First-principles data

r²SCAN+rVV10 gives a free-standing (-101) film of 7 cation layers cut from monoclinic (P21/c) Hf0.5Zr0.5O2 (Hf and Zr in alternate planes, bare) (remark: not checked against measurements) a separation of cation layers 1 and 2 (layer 1 outermost, mean of the two faces) of 1.734 Å, a separation of cation layers 2 and 3 (layer 1 outermost, mean of the two faces) of 1.837 Å and a separation of cation layers 3 and 4 (layer 1 outermost, mean of the two faces) of 1.970 Å.
HSE06 on r²SCAN geometries predicts that the perfect 1/3⟨11-20⟩ basal screw dislocation in InN (indium nitride) (#186) (Burgers vector 1/3⟨11-20⟩, line along ⟨11-20⟩, core structure: glide set, reconstructed with a double period, dipole array with cores 17 Å apart) (remark: the same calculation in r2SCAN missed its lab check) has an E_core − E_core(lowest structure in r2SCAN) of 0.130 eV/Å.
DFT-HSE06 predicts that AlN (wurtzite), Li content 8.33% and Si content 16.7% of cation sites (stress-free, one quasi-random Al36Si8Li4N48 cell) has a low-frequency dielectric constant for E ⊥ c, clamped cell of 8.09 and an ε∥(0) for E ∥ c at fixed strain of 9.14.
LAK on r²SCAN geometries gives an O atom (bonded to 1 In, 1 Ga and 2 Zn at 1.90 to 2.32 Å) in low-density a-InGaZnO4 (ρ = 5.53 g/cm³) (defect-free, quenched sample 1) (remark: such values missed their lab check; a learned potential made the glass; the sign means little, as η is near 1) a ¹⁷O quadrupole coupling constant (C_Q) of -1.00 MHz.
r²SCAN+rVV10//rev-vdW-DF2 predicts that MoO adsorbed on Si-terminated tetragonal MoSi2(112) (remark: the same calculation in rev-vdW-DF2 missed its lab check) has a formation energy referenced to solid Mo and gas-phase H2O and H2 of -0.74 eV.
PBE0-D3(BJ)//ωB97X-D3(BJ) gives gaseous RuF2(NH2)⁻ (triplet, anion of: amidodifluororuthenium) an E_elec(S = 2) − E_elec(S = 1) of 0.26 eV.
ωB97M-V//r²SCAN+rVV10 gives AlCl3 adsorbed on AlN(10-10) with one NH2 on each top Al and one H on each top N (coverage 1.08 per nm², intact) (remark: not checked against measurements; counts from the monomer, though the vapour can be largely dimers) an adsorption energy, defined as E(adsorbate/surface) − E(surface) − E(free adsorbate) of -2.50 eV.
binary-encounter-Bethe (BEB) theory on Hartree-Fock orbitals with an ωB97M-V threshold predicts that gaseous AuMe2(PMe3) (name: dimethyl(trimethylphosphine)gold) (remark: not checked against measurements; Hartree-Fock's electronic state may differ from DFT's) has a 8 eV total electron ionisation (EI) cross-section of 0.314 Å², a 10 eV total electron ionisation (EI) cross-section of 0.872 Å², a 12 eV total electron ionisation (EI) cross-section of 1.70 Å², a 15 eV total electron ionisation (EI) cross-section of 3.83 Å², a 20 eV total electron ionisation (EI) cross-section of 9.12 Å² and a 30 eV total electron ionisation (EI) cross-section of 16.8 Å².
LAK on r²SCAN geometries gives Si3Ge (P-4m2) doped with 7.5×10²⁰ cm⁻³ phosphorus (6.25% of the Ge sites) (ordered alloy, periodic array of neutral dopants, at the undoped r2SCAN lattice, no spin-orbit coupling) (remark: not checked against measurements) a ratio of free-electron concentration to dopant concentration of 1.
ωB97X-D3(BJ) predicts that gaseous TiCp(OMe) (name: (cyclopentadienyl)(methoxo)titanium) has a zero-point energy EZP of 3.418 eV.
rev-vdW-DF2//r²SCAN+rVV10 gives the etch step (*O)3SiF + HF(g) + H2O(g) → (*O)2SiF2 + *OH + H2O(g) (HF breaking the Si-O back bond, with H2O as the proton's relay) on α-cristobalite SiO2(101) surface with a coverage of 4.9 F/nm² (1.63 nm² cell) (remark: r2SCAN+rVV10 missed its lab check on barriers; a lower path may exist) an activation energy from the adsorbed state of 0.92 eV, a transition-state energy minus the sum of the isolated reactant energies of 0.08 eV and a backward barrier from the surface-bound products of 0.47 eV.
PBE0-D3(BJ)/SMD//B3LYP-D4 predicts that the wet-etch step in which H3PO4 and H3O⁺ in water jointly break the Si-O bond of the SiO2 cluster model SiF3-OSi(OH)3 (3 further explicit waters, etchant at 1 mol/L, its parts already together, associative path) (remark: this method missed its lab check) has a Gibbs energy of activation at 25 °C taken as the largest increase from the reactants or any preceding minimum of 53.0 kJ mol⁻¹ and a log10 of the reaction rate per bond in 1/s from the Eyring equation at 25 °C with the preassociated etchant complex at 1 M of 3.5.
DFT-r2SCAN gives an O atom (bonded to 1 In, 1 Ga and 1 Zn; 3.38 Å from the defect) at interstitial H (charge -1; as H on metal; nearest metals In at 1.9 Å, In at 2.0 Å, Ga at 2.8 Å, Ga at 3.0 Å and In at 3.5 Å) in amorphous mixed oxide of indium, gallium and zinc in the atomic proportions 3:2:1 (remark: such values missed their lab check; a learned potential made the glass; the structure isn't a minimum in HSE06; usually not the lowest form at this charge; the sign means little, as η is near 1) a ¹⁷O quadrupole coupling constant (C_Q) of -5.12 MHz and a quadrupolar asymmetry parameter ηQ of 0.90.
RPBE//r²SCAN+rVV10 predicts that the etch reaction CuCl2(s) + HBr(g) → CuClBr(g) + HCl(g) of solid CuCl2 (C2/m) (remark: only r2SCAN+rVV10 has a lab check's verdict) has an overall energy of reaction per atom etched of 0.30 eV.
ωB97M-V//ωB97X-D3(BJ) predicts that the gas-phase dissociative electron attachment e⁻ + ZnCp2 → ZnCp⁻ + Cp (remark: not checked against measurements) has a minimum energy thermochemically required for the reaction at 0 K of 0.68 eV.
PBEsol on r²SCAN+rVV10 geometries gives rutile-type TiO2 with 1 Ce substituted for Ti per 8 formula units (stress-free, space group Cm, the ideal rutile cell's axes a ≤ b) (remark: not checked against measurements; its symmetry isn't settled) an avg. Ti Born effective charge (BEC, aa component) of 5.69 e, a ⟨Z*bb⟩ of Ti of 5.69 e, a mean Born effective charge Z*cc of Ti of 7.22 e, an avg. Ce Born effective charge (BEC, aa component) of 5.67 e, a ⟨Z*bb⟩ of Ce of 5.67 e and a mean Born effective charge Z*cc of Ce of 6.68 e.
HISS gives Ir on Hf's site in monoclinic HfO2 (P21/c) (net spin 1 μB at charge 0 and 0 μB at charge -1) (remark: the host also self-traps holes; such values missed their lab check) a PL band width W(0 K) for hole capture by the -1 state of 0.53 eV.
r²SCAN+rVV10 gives non-polar orthorhombic (Pbcn) HfO2 with uncompensated vacancies on 1.56% of the O sites (stress-free, Hf32O63 cell) (remark: not checked against measurements) a shortest axis of the pseudocubic unit cell of 4.912 Å, an intermediate axis length of the pseudocubic unit cell of 5.194 Å and a largest pseudocubic lattice parameter of 5.691 Å.
optB88-vdW//rev-vdW-DF2 gives the reaction Al(CH3O)I* → Al(CH3O)* + I* on Al-terminated Al3Ta(110) (remark: this method puts whole depositions too far uphill) a reaction energy with each species adsorbed separately of 0.62 eV.
DD-RSH-CAM + a hydrogenic model with r²SCAN's band mass predicts that a Si dopant on an In site (Si_In) in zinc-blende indium phosphide (remark: this method missed its lab check) has an ε(+/0) − Ev of 1.45 eV and an Ec − ε(+/0) of 0.00 eV. In experiments on InP (F-43m), the defect level below the conduction band is 7 meV (for Si, donor, In site).
PBE0-D3(BJ)//ωB97X-D3(BJ) gives gaseous CHF2CH2 (name: 2,2-difluoroethyl radical) (remark: not checked against measurements) a VIE of 10.34 eV, a first adiabatic ionization energy (cation relaxes to a rearranged structure) of 7.55 eV, an E(neutral) − E(anion) with both at the neutral equilibrium geometry of 0.63 eV, an AEA to a weakly bound anionic complex of fragments of 1.70 eV and a negative-ion vertical detachment energy (ion made up of loosely held fragments) of 4.07 eV.
transition-state theory on RPBE//r²SCAN+rVV10 predicts that the reaction H(g) + F* → HF(g) (abstraction by a radical) at a surface Si atom on otherwise H-covered 4H-SiC(0001) (a neighbouring Si bears H, 0.98 nm² cell) (remark: r2SCAN+rVV10 missed its lab check on barriers; its electronic state is in doubt) has a log10 of the rate in s⁻¹ per unoccupied site for gas-phase reactant at 1 Torr crossing the barrier at 1100 °C of 1.0, a log10 of the rate in s⁻¹ per unoccupied site for gas-phase reactant at 1 Torr crossing the barrier at 1350 °C of 1.7 and a log10 of the rate in s⁻¹ per unoccupied site for gas-phase reactant at 1 Torr crossing the barrier at 1600 °C of 2.3.
r²SCAN+rVV10 on rev-vdW-DF2 geometries predicts that one magnesium atom on an unsupported 1H-TaS2 monolayer with a pair of sulfur vacancies stacked directly above one another in the two faces (remark: not checked against measurements; noisy, as this method makes the sheet falsely magnetic) has an out-of-plane migration barrier through the layer from the landing site of 2.33 eV.
DFT-r2SCAN gives polar o-ZrO2 with 6.25% of the cations replaced by Y and 1.56% of the O sites left vacant as compensation ((001) film at +1% biaxial strain, one quasi-random Zr30Y2O63 cell, single domain, axis 1 the long one and 3 along the polarization as counted from fluorite) (remark: not checked against measurements) a second-order elastic constant C44 of 77 GPa, a second-order elastic constant C55 of 63 GPa and a second-order elastic constant C66 of 96 GPa.
RPBE//rev-vdW-DF2 gives the reaction CHCHCCHCHO* → CCHCCHCHO* + H* on Ru(0001) an activation energy from the adsorbed reactant of 0.39 eV.
r²SCAN ΔSCF on r²SCAN+rVV10 geometries predicts that a C atom (bonded to 2 C and O, and to Si of the surface) of intact adsorbed acetylacetone (enol) on bare NiSi(010), in the setting Pnma, whose b is the shortest axis (coverage 0.89 per nm²) (remark: its lab check passed, but had no case like this; the thin slab distorts; the surface is metastable, as it has a lower form) has a C 1s core-level binding energy (CLBE, Fermi-level reference, aligned to one measured peak) of 286.10 eV.
PBE0-D3(BJ)//ωB97X-D3(BJ) predicts that the gas-phase dissociation WOCl4(SMe2) → WCl4(SMe2) + O (remark: not checked against measurements) has a 0 K bond dissociation energy of 5.52 eV.
r²SCAN+rVV10 predicts that polar o-HfO2 with 3.12% of the cations replaced by Mg and 1.56% of the O sites left vacant as compensation (clamped to the polar phase's (001) plane at -3% biaxial strain, in its own lowest orientation, one quasi-random Hf31MgO63 cell) (remark: not checked against measurements) has an energy relative to the polar orthorhombic Pca2_1 film of -63.8 meV per formula unit.
DFT-r2SCAN predicts that dissolved Pt in Ti2N (P42/mnm) (rich limits set by the pure elements or spontaneous vacancies, ignoring other compounds) (remark: not checked against measurements) has a Q_int (equilibrium, Ti-rich, from the most stable site) of 1.92 eV and a Q_int (equilibrium, N-rich, from the most stable site) of 3.53 eV.
rev-vdW-DF2//r²SCAN+rVV10 gives HBr on NH2/H-terminated Si(100)-(2×1), one of each per dimer, with the NH2 groups all on one side of the dimer row (coverage 0.85 per nm², intact) (remark: not checked against measurements; at best metastable, as a reacted form is lower in r2SCAN+rVV10) an adsorption energy, defined as E(adsorbate/surface) − E(surface) − E(free adsorbate) of -0.26 eV.
DFT-r2SCAN gives an O atom (bonded to 3 In and 1 Zn; 3.20 Å from the defect) at an O vacancy (charge +2; the missing O was bonded to 1 In and 2 Zn; nearest metals Zn at 2.2 Å, In at 2.6 Å, Zn at 2.9 Å, Zn at 3.2 Å and In at 3.2 Å) in amorphous mixed oxide of indium, gallium and zinc in the atomic proportions 3:1:2 (remark: such values missed their lab check; a learned potential made the glass) a ¹⁷O quadrupole coupling constant (C_Q) of 2.92 MHz and a quadrupolar asymmetry parameter ηQ of 0.50.
rev-vdW-DF2 gives CCCCC adsorbed on Al/Rh-terminated RhAl(110) (remark: this method missed its lab check) a ΔE_form (ref. CH4(g) and H2(g)) of 9.87 eV.